formula; space group; case; method; remark; result
EuNi2Sb2; I4/mmm, No. 139; (103) facet; r²SCAN+rVV10; -; work function 4.13 eV
Be15S8Se8Sn; Fmm2, No. 42; -; r²SCANh; -; E_f -0.97 eV per atom
Cr8F48Mg3Zn; P-1, No. 2; -; r²SCAN+U+rVV10; the magnetic order is undecided; net magnetic moment μ 0.13 Bohr magnetons per atom
Re2N; P63/mmc; (0001) surface; DFT-LDA; -; γ_surf 1.62 J/m^2